Computed values

* α-titanium [P63/mmc]: DFT-LDA density of states N(E) averaged over approximately EF ± 0.2 eV 1.059 states/eV per atom, Fermi-surface average of vF 2.495 10⁵ m/s
* ZrMoS4 [P-6m2]: DFT (r2SCAN) (remark: doubtful) density of states N(E) averaged over approximately EF ± 0.2 eV 0.139 states/eV per atom
* δ′-dititanium nitride [I41/amd], under biaxial strain of -1.6% in the (001) plane: WC density of states N(E) averaged over approximately EF ± 0.2 eV 0.388 states/eV per atom
* hexagonal tantalum monocarbide [P63/mmc]: DFT (PBE) density of states N(E) averaged over approximately EF ± 0.2 eV 0.425 states/eV per atom, Fermi-surface average of vF 6.221 10⁵ m/s